Simulation summary

fluorinated β-Ga2O3(010), θ(F) = 11.6 nm⁻², ligand transfer F* + AlCl(CH3)2 → Cl* + AlF(CH3)2, which hands Cl to a top Ga atom (originally bonded to 3 F and 2 O; already with 1 Cl in place of as many F), 1.37 nm² cell / HSE06-D3(BJ)//r2SCAN+rVV10 (remark: not checked against measurements; other bonds change too; the surface is metastable, as it has a lower form) / energy change from the separated reactants to the products as adsorbed, desorption not included -1.98 eV
clean Si(001)-(2×1) with one Ge atom in the nearest equivalent top-layer site not bonded to the reaction site, reaction SiH3CH3(g) → SiH2CH3* + H* (dissociative adsorption) at the two atoms of one dimer (bare Si and bare Si), 2.36 nm² cell / r2SCAN+rVV10 / Si–Si distance for the bond formed in the reaction, in the product 2.34 Å / H–Si distance for the bond formed in the reaction, in the product 1.49 Å
three-step thermal ALD of CoSi2 with Co(CO)3(NO), SiCl4 and H2 pulses, in that order, on Si-terminated CoSi2(111), doses: 10 Pa for 2 s then 100 Pa for 10 s then 100 Pa for 10 s, with 5 s purges / a mean-field microkinetic model on optB88-vdW//rev-vdW-DF2 (worse than guessing on published processes) (remark: this model missed its lab check; the model has no sink for the precursor's carbon, so any that stays limits growth; no growth of CoSi2, with solid Si3N4 favoured; that may be false, as this functional puts deposition too far uphill) / net GPC (Co, 100 °C) 0.00 atoms/nm² / net GPC (Si, 100 °C) 0.00 atoms/nm² / net GPC (Co, 200 °C) 0.00 atoms/nm² / net GPC (Si, 200 °C) 0.00 atoms/nm²
single gas-phase pair of neutral Sn and Ta atoms, lowest electronic state found, positive if the Ta end is positive / scalar-relativistic r2SCAN / electric dipole moment at an internuclear distance of 0.4 Å 0.30 D / electric dipole moment at an internuclear distance of 0.45 Å 2.63 D / electric dipole moment at an internuclear distance of 0.5 Å 4.91 D / electric dipole moment at an internuclear distance of 0.6 Å 5.34 D / electric dipole moment at an internuclear distance of 0.7 Å 4.85 D / electric dipole moment at an internuclear distance of 0.8 Å 4.37 D